Simulation summary

* Zr6MnFe5 in Immm: r2SCAN bulk modulus B 101 GPa